First-principles data

Calculations on zinc-blende Si₀.₅Ge₀.₅ with DFT (PBE) yield a shear modulus (VRH average) of 56.17 GPa, an E_Hill of 134.3 GPa, an elastic modulus C11 of 130.4 GPa, an elastic modulus C12 of 45.00 GPa and an elastic modulus C44 of 67.48 GPa.

With MACE-MPA-0 (machine-learned potential), we obtain for Sc2Ga2SiO8 (C2/m) a shear modulus (VRH average) of 71.57 GPa, an E_Hill of 184.8 GPa, a Poisson's ratio (Voigt–Reuss–Hill average) of 0.291, a speed of sound (longitudinal, polycrystalline) of 7.656 km/s, a polycrystalline shear wave velocity of 4.155 km/s and a Debye characteristic temperature from elastic data of 605.0 K.

Calculations on In2GaAs3 (P3m1) with DFT (PBEsol) yield a shear modulus (VRH average) of 29.41 GPa, an E_Hill of 75.60 GPa, an elastic modulus C11 of 101.6 GPa, an elastic modulus C12 of 38.40 GPa, an elastic modulus C13 of 33.36 GPa and an elastic modulus C33 of 115.0 GPa.

Calculations on Zr₂CrSi₆ (C222, orthorhombic) with PET-OMat-S (machine-learned potential) yield a shear modulus (VRH average) of 84.91 GPa, an E_Hill of 209.4 GPa, a Poisson's ratio (Voigt–Reuss–Hill average) of 0.233, a speed of sound (longitudinal, polycrystalline) of 7.038 km/s, a polycrystalline shear wave velocity of 4.151 km/s and a Debye characteristic temperature from elastic data of 554.2 K.

Calculations on YGa₂AlN₄ (P2/m, monoclinic) (on the lattice of YSc2AlN4) with PET-OMAD-S (machine-learned potential) yield a shear modulus (VRH average) of 45.35 GPa, an E_Hill of 121.1 GPa, a Poisson's ratio (Voigt–Reuss–Hill average) of 0.336, a speed of sound (longitudinal, polycrystalline) of 5.675 km/s, a polycrystalline shear wave velocity of 2.824 km/s and a Debye characteristic temperature from elastic data of 419.6 K.

With MACE-MPA-0+D3(BJ) (machine-learned potential), we obtain for ordered Cd₀.₅Zn₀.₅SnO₃ (R3, rhombohedral) a shear modulus (VRH average) of 43.14 GPa, an E_Hill of 117.6 GPa, an elastic modulus C11 of 264.0 GPa, an elastic modulus C12 of 136.2 GPa, an elastic modulus C13 of 87.36 GPa and an elastic modulus C33 of 179.8 GPa.

With SevenNet-l3i5 (machine-learned potential), we obtain for HfCoNi₂Si₄ (Pm, monoclinic) a shear modulus (VRH average) of 51.01 GPa and an E_Hill of 139.0 GPa.

With GFN1-xTB (tight binding), we obtain for B4NPAs2 (P-42m) a shear modulus (VRH average) of 151.8 GPa, an E_Hill of 358.1 GPa, an elastic modulus C11 of 351.6 GPa, an elastic modulus C12 of 104.1 GPa, an elastic modulus C13 of 106.7 GPa and an elastic modulus C33 of 339.1 GPa.

Calculations on MnFe5Ni6 (P4/mmm) with MACE-MPA-0 (machine-learned potential) yield a shear modulus (VRH average) of 84.32 GPa, an E_Hill of 215.4 GPa, an elastic modulus C11 of 280.6 GPa, an elastic modulus C12 of 56.71 GPa, an elastic modulus C13 of 125.6 GPa and an elastic modulus C33 of 290.8 GPa.

Calculations on ordered Sn₀.₅Si₀.₅O₂ (I4̄, tetragonal) with DFT (PBE) yield a shear modulus (VRH average) of 14.08 GPa, an E_Hill of 34.56 GPa, an elastic modulus C11 of 48.00 GPa, an elastic modulus C12 of -4.90 GPa and an elastic modulus C13 of 17.20 GPa.

With Tersoff (force field), we obtain for hexagonal-diamond germanium (P6₃/mmc, hexagonal) a shear modulus (VRH average) of 58.08 GPa, an E_Hill of 138.8 GPa, an elastic modulus C11 of 156.7 GPa, an elastic modulus C12 of 39.39 GPa, an elastic modulus C13 of 31.24 GPa and an elastic modulus C33 of 164.9 GPa. Experimentally, Ge (Fd-3m) has a shear modulus of 54.8 GPa and a Young's modulus of 133 GPa (polycrystal, 298 K).

Calculations on La2NiSiO6 (P4/mmm) with MACE-MPA-0 (machine-learned potential) (remark: not the ground state) yield a shear modulus (VRH average) of 107.6 GPa, an E_Hill of 271.2 GPa, an elastic modulus C11 of 317.9 GPa, an elastic modulus C12 of 115.5 GPa, an elastic modulus C13 of 126.3 GPa and an elastic modulus C33 of 321.0 GPa.